r2SCAN shifted to the HSE06 gap run on BiNa₄Pu₃S₈ in R3̄m finished: refractive index extrapolated to infinite wavelength = 2.32, electronic part of the relative permittivity (εel) = 5.39, refractive index at a wavelength of 589 nm = 2.46, Δn (long-wavelength limit) = 0.235, optical anisotropy Δn (589 nm) = 0.322, lowest photon energy with direct absorption coefficient α_dir ≥ 1 μm⁻¹ = 2.66 eV
DFT (r2SCAN) run on Hf₂Ni₁₂Si₇ in P3̄ finished: volume = 12.1 Å³ per atom
DFT (r2SCAN) run on Ba₇Pt₅ in C2/m finished: Ba 5p electron count per atom (filled states) = 6.0, centroid of the occupied Ba 5p PDOS (EF = 0) = -13.89 eV, Pt 5d electron count per atom (filled states) = 9.5, centroid of the occupied Pt 5d PDOS (EF = 0) = -2.66 eV
DFT (r2SCAN) run on CrNi₇ in P4/mmm finished: site-projected magnetic moment of Cr = -2.56 μ_B
DFT (r2SCAN) run on Mg₃NbRh₄ in I4/mmm finished: elastic stiffness C11 = 273 GPa, elastic stiffness C12 = 95.9 GPa, elastic stiffness C13 = 104 GPa, elastic stiffness C33 = 232 GPa, elastic stiffness C44 = 79.6 GPa, elastic stiffness C66 = 78.0 GPa
r2SCAN+U run on Mn₂O₈PaTa in Imm2 finished: magnetization = 0.63 T
r2SCAN+U run on CaF₆LiV in P312 finished: absolute difference between majority- and minority-spin VBM energies = 3.53 eV, opposite-spin conduction band edge above the CBM = 1.23 eV
DFT (r2SCAN) run on GeLaSr in Pnma finished: La 5d electron count per atom (filled states) = 2.4, centroid of the occupied La 5d PDOS (EF = 0) = -1.65 eV, La 4f electron count per atom (filled states) = 0.1, centroid of the occupied La 4f PDOS (EF = 0) = -1.23 eV, Ge 4s electron count per atom (filled states) = 1.5, centroid of the occupied Ge 4s PDOS (EF = 0) = -7.96 eV
DFT (r2SCAN) run on Pd₈SeSi₂ in C2/m finished: absorption cross section per unit volume of a small sphere in water from 400 to 700 nm = 18 μm²/μm³, absorption cross section per unit volume of a small sphere in water from 700 to 1350 nm = 5.8 μm²/μm³
r2SCAN shifted to the HSE06 gap run on Ti(SO4)2 in R3 finished: lowest photon energy with direct absorption coefficient α_dir ≥ 1 μm⁻¹ = 3.99 eV, calculated absorption edge offset above Eg = 0.02 eV, lowest photon energy with direct absorption coefficient α_dir ≥ 10 μm⁻¹ = 4.05 eV, absorption coefficient at 589 nm from direct transitions = 0.00 per μm, theoretical maximum power conversion efficiency of a 0.5 μm thick solar cell from direct absorption = 0.0 %
hybrid DFT (HSE06) run on holmium oxide in P3̄m1 (remark: 4f levels left out) finished: calculated E_gap = 5.83 eV; vs expt.: Ho2O3 (Ia-3): band gap 5.3 eV
r2SCAN+rVV10 run on Br₃EuSbYb₂ in P4/mmm finished: ωp = 0.42 eV, RMS Fermi velocity = 1.96 ×10⁵ m/s, ρλ = 679 ×10⁻¹⁶ Ω m², plasma frequency along the direction where it is lowest = 0.37 eV, largest intraband plasma frequency = 0.52 eV, electrical resistivity times electron mean free path (ρ·λ) for transport along the best axis = 499 ×10⁻¹⁶ Ω m²